Task: estimate the r2SCAN result for TaSi in Cmmm, orthorhombic.
Answer: ΔEf -0.2 eV per atom

Task: estimate the r2SCAN result for CuCdGaO3 in P3m1.
Answer: ΔEf -1.2 eV per atom

Q: What does PBE give for InGaAsSb in P3m1, trigonal?
A: The ΔEf is -0.1 eV per atom.

Q: What does PBE give for Sn6CO in P312?
A: The ΔEf is 0.3 eV per atom.

Q: What does SevenNet-0 (machine-learned potential) give for Na₂YSe₂F in Cmmm, orthorhombic?
A: The ΔEf is -1.9 eV per atom.

Task: estimate the MACE-MPA-0 (machine-learned potential) result for LiInO2 in P63/mmc.
Answer: ΔEf -1.8 eV per atom

Task: estimate the PBE result for LaH₂Cl in P6/mmm, hexagonal.
Answer: ΔEf -1.1 eV per atom

Task: estimate the PBEsol result for ZrSi₃C₂Ge₂ in Cm, monoclinic.
Answer: ΔEf 0.0 eV per atom

Task: estimate the SevenNet-l3i5 (machine-learned potential) result for Pb2HfSnO6 in I4/m.
Answer: ΔEf -2.0 eV per atom

Q: What does PBE give for Sc₂SSe₂ in P6̄m2, hexagonal?
A: The ΔEf is -1.5 eV per atom.

Task: estimate the MACE-MPA-0+D3(BJ) (machine-learned potential) result for InSeBr in Pnma.
Answer: ΔEf -0.7 eV per atom

Q: What does LDA give for SnZrSe₄ in P3̄m1, trigonal?
A: The ΔEf is -0.8 eV per atom.